[r2SCAN] MgNi2Sb [Fm-3m]: shear modulus = 46 GPa, Young's modulus = 123 GPa